- double perovskite Cs2AgAsCl6 (Fm-3m), +1.2% [001] uniaxial strain: DFT (PBE) density 3.713 g/cm³, mean distance to the nearest neighbour 2.791 Å, shortest distance from Cs to its first shell of neighbours 3.722 Å, longest distance from Cs to its first shell of neighbours 3.751 Å, mean transverse strain -0.405 %
- cubic thallium tantalum selenide (I-43m): DFT (PBEsol) density 7.734 g/cm³, mean distance to the nearest neighbour 2.696 Å, lattice constant a 7.811 Å, mean distance from the Ta site to its 4 nearest neighbours 2.398 Å
- tetragonal Hg6S5Se (P-4m2): DFT (PBEsol) density 7.704 g/cm³, mean distance to the nearest neighbour 2.555 Å, lattice constant a 4.187 Å, lattice constant c 17.74 Å, mean distance from the Hg site to its 4 nearest neighbours 2.563 Å
- monoclinic YScGa2O6 (P21/c): DFT (PBEsol) density 5.261 g/cm³, mean distance to the nearest neighbour 1.911 Å, lattice constant a 5.308 Å, lattice constant b 5.293 Å, lattice constant c 9.744 Å, β of the conventional cell 121.6 °
- PbRuO3 (Pm-3m): DFT (PBEsol) density 9.796 g/cm³, mean distance to the nearest neighbour 2.124 Å, lattice constant a 3.923 Å, mean distance from the Pb site to its 12 nearest neighbours 2.774 Å
- tetragonal Ag2ZnPbS4 (I-42m): DFT (r2SCAN) density 5.415 g/cm³, mean distance to the nearest neighbour 2.420 Å, lattice constant a 5.593 Å, lattice constant c 12.09 Å, mean distance from the Pb site to its 4 nearest neighbours 2.553 Å
- GaAlSe3 (Cm): DFT (PBEsol) density 5.025 g/cm³, mean distance to the nearest neighbour 2.442 Å, lattice constant a 16.09 Å, lattice constant b 3.810 Å, lattice constant c 7.390 Å, β of the conventional cell 103.2 °
- tetragonal CuScF2Cl2 (P4mm): PBE+D3(BJ) density 3.631 g/cm³, mean distance to the nearest neighbour 2.246 Å, lattice constant a 3.532 Å, lattice constant c 7.970 Å, mean distance from the Sc site to its 4 nearest neighbours 1.983 Å
- monoclinic ordered CdS0.5Se0.5 (Cm): DFT (PBEsol) density 5.264 g/cm³, mean distance to the nearest neighbour 2.556 Å, lattice constant a 15.56 Å, lattice constant b 4.218 Å, lattice constant c 10.04 Å, β of the conventional cell 105.3 °
- tetragonal Sr2ZrNbO6 (P4/m): DFT (PBEsol) density 5.679 g/cm³, mean distance to the nearest neighbour 2.146 Å, lattice constant a 5.686 Å, lattice constant c 4.119 Å, mean distance from the Nb site to its 6 nearest neighbours 2.027 Å
- GaAl3As3Bi (R3m): DFT (r2SCAN) density 4.860 g/cm³, mean distance to the nearest neighbour 2.489 Å, lattice constant a 4.127 Å, lattice constant c 40.61 Å, mean distance from the Bi site to its 4 nearest neighbours 2.658 Å
- L12 TiCo3 (Pm-3m), biaxially strained by -1% in the (110) plane: DFT (PBEsol) density 8.587 g/cm³, mean distance to the nearest neighbour 2.480 Å, shortest distance from Ti to its first shell of neighbours 2.480 Å, longest distance from Ti to its first shell of neighbours 2.498 Å, strain normal to the (110) plane -0.292 %
- Sr2SbNbO6 (Pmm2): DFT (PBEsol) density 4.843 g/cm³, mean distance to the nearest neighbour 2.040 Å, lattice constant a 3.846 Å, lattice constant b 5.893 Å, lattice constant c 7.350 Å, mean distance from the Sr site to its 6 nearest neighbours 2.519 Å
- trigonal Hf2CN (P-3m1): DFT (PBE) density 13.07 g/cm³, mean distance to the nearest neighbour 2.293 Å, lattice constant a 3.194 Å, lattice constant c 5.509 Å, mean distance from the Hf site to its 6 nearest neighbours 2.302 Å
- tetragonal Li2HfCoP2 (P-4m2): DFT (PBE) density 5.331 g/cm³, mean distance to the nearest neighbour 2.531 Å, lattice constant a 3.864 Å, lattice constant c 6.536 Å, mean distance from the Hf site to its 4 nearest neighbours 2.509 Å
- cubic iron monoaluminide (Pm-3m), biaxially strained by +2% in the (001) plane: DFT (PBE) density 5.643 g/cm³, mean distance to the nearest neighbour 2.512 Å, shortest distance from Fe to its first shell of neighbours 2.512 Å, longest distance from Fe to its first shell of neighbours 2.512 Å, strain normal to the (001) plane -2.207 %; vs experiment: unstrained FeAl (Pm-3m): density 5.6 g/cm³